Computed values

[DFT-r2SCAN] Sr2Pd6GaSn (C2/m): density of states at the Fermi level with spin-orbit coupling = 0.33 per eV per atom
[DFT-r2SCAN] tetragonal Sr2Pt4Ga3Si (P-4m2, tetragonal): density of states at the Fermi level with spin-orbit coupling = 0.55 per eV per atom
[DFT-r2SCAN] rhombohedral AuSb2As (R-3m, rhombohedral): density of states at the Fermi level with spin-orbit coupling = 0.43 per eV per atom
[DFT-r2SCAN] cubic NbMn4Pt (F-43m, cubic): density of states at the Fermi level with spin-orbit coupling = 0.85 per eV per atom, cohesive energy Ec including the spin-orbit interaction = 4.20 eV atom⁻¹
[DFT-r2SCAN] hexagonal Th2ScB6C3 (P6/mmm, hexagonal): density of states at the Fermi level with spin-orbit coupling = 0.23 per eV per atom
[DFT-r2SCAN] monoclinic Hf5ZrN6 (C2/m, monoclinic): density of states at the Fermi level with spin-orbit coupling = 0.29 per eV per atom, cohesive energy Ec including the spin-orbit interaction = 7.26 eV atom⁻¹
[DFT-r2SCAN] monoclinic Ca3CuAu (C2/m, monoclinic): density of states at the Fermi level with spin-orbit coupling = 0.66 per eV per atom
[DFT-r2SCAN] tetragonal Li4PtHgGe2 (P-4m2, tetragonal): density of states at the Fermi level with spin-orbit coupling = 0.24 per eV per atom
[r2SCAN+rVV10] orthorhombic SbSe (Imm2, orthorhombic): density of states at the Fermi level with spin-orbit coupling = 0.04 per eV per atom
[DFT-r2SCAN] orthorhombic Hf5Rh6Pd (Immm, orthorhombic): density of states at the Fermi level with spin-orbit coupling = 0.45 per eV per atom
[DFT-r2SCAN] Sc2Hf2Zr3 (C2/m): density of states at the Fermi level with spin-orbit coupling = 0.92 per eV per atom, cohesive energy Ec including the spin-orbit interaction = 5.21 eV atom⁻¹
[DFT-r2SCAN] monoclinic La8Ru2Ir3 (C2/m, monoclinic): density of states at the Fermi level with spin-orbit coupling = 0.54 per eV per atom, cohesive energy Ec including the spin-orbit interaction = 5.27 eV atom⁻¹
[DFT-r2SCAN] Cr3Rh3Ir2 (Immm): density of states at the Fermi level with spin-orbit coupling = 0.79 per eV per atom, cohesive energy Ec including the spin-orbit interaction = 5.04 eV atom⁻¹
[DFT-r2SCAN] trigonal Zr2Ni4AlSb (P-3m1, trigonal): density of states at the Fermi level with spin-orbit coupling = 0.55 per eV per atom
[DFT-r2SCAN] MgPd6Sb2 (P-62m): density of states at the Fermi level with spin-orbit coupling = 0.35 per eV per atom
[DFT-r2SCAN] HfNi7As2 (I4/mmm): density of states at the Fermi level with spin-orbit coupling = 0.38 per eV per atom